Computed values

## rhombohedral Al3 Ga1 O6 (space group #155), ordered R32 structure with 38% unlike-atom pairs
PBE+D3 results
remark: doubtful: it includes the strain energy of another functional's geometry
energy relative to the R3 ordering: 2.326 meV per atom

## Nb2 S1 Se3, 2D slab
PBE results
remark: doubtful
electron work function: 5.66 eV

## tetragonal C2 Fe5 Sc1 Sn2 (space group #139)
PBE results
remark: not the ground state
atomic volume: 13.0 Å³ per atom

## rhombohedral Al2 As2 Ga3 P3 (space group #160), shear strain of +3% between the [0001] and [1-100] directions
PBEsol results
average electron effective mass: 0.36 m_e

## defect chalcopyrite CdIn2Se4, +2.4% biaxial strain parallel to (100)
PBE results
strain-induced change in total energy: 3.068 meV per atom
mean biaxial stress (tension positive): 0.758 GPa

## orthorhombic Ge1 Hf1 O4 (space group #65), (010) biaxial strain, ε_∥ = -2.4%, ε_⊥ = 0
PBEsol results
static dielectric constant κ: 20.2

## CuNbO2S (space group Cc)
PBE results
remark: doubtful: the gap is so narrow that the bands may be inverted
average electron effective mass: 0.85 m_e

## monoclinic Al1 As7 In6 (space group #8), +1.6% [100] uniaxial strain
PBEsol+D3 results
calculated bandgap: 0.00 eV

## hexagonal Mo1 N2 O2 Pr2 (space group #187), at 2.5 GPa
r2SCAN results
remark: doubtful
spin polarisation of the electronic states near the Fermi level: 91.68 %

## Sc2InN3 (space group P-3m1)
HSE06 results
calculated lowest direct band-gap energy E_dir: 3.362 eV

## cubic Cr2 O7 Sb2 (space group #227)
r2SCAN results
magnetization M: 0.73 μ_B/atom

## Cs2FeS2 (space group Ibam)
PET-OMat-S (machine-learned potential) results
lowest optical-branch frequency at the BZ center (negative for an imaginary mode): 32.56 1/cm

## monoclinic Co1 Ir2 Pt1 Si4 (space group #6)
r2SCAN results
mean density of states in a window of roughly ±0.2 eV centred on E_F: 0.240 states/eV per atom

## tetragonal Ni2 Si1 Ta1 (space group #99)
PET-OMat-S (machine-learned potential) results
K_0: 192 GPa

## rhombohedral Al6 Ga1 N7 (space group #160), +1.5% biaxial strain parallel to (0001)
PBEsol results
average electron effective mass: 0.38 m_e

## tetragonal Hf1 O7 Sr3 Ti1 (space group #107), +0.75% [001] uniaxial strain
PBEsol results
mean lateral strain ε_lat: -0.160 %